Simulation summary

orthorhombic MgTe3Zn2 (space group C222_1) / HSE06 / computed smallest direct gap: 2.439 eV